Simulation summary

compound & symmetry & method & result \\
\hline
Mn$_{3}$Nb$_{6}$O$_{11}$ (manganese niobium oxide) & P-3m1 & r²SCAN & volume 12.2 Å³/atom \\
TiYSbO$_{6}$ & P312 & r²SCAN & G-modulus 75 GPa; E 195 GPa \\
In$_{2}$GeS & I-42d & the RPA on the volume (on r2SCAN's orbitals) & V$_{RPA}$ 27.15 Å³/atom \\
ordered Zr$_{0.25}$Ti$_{0.75}$N & Cmmm & PBEsol+DMFT at 600 K with a fixed double counting & magnetic-ion character at the poorer band edge in DMFT, set to 0 if gapless or if a wide band determines the gap 0.00 % \\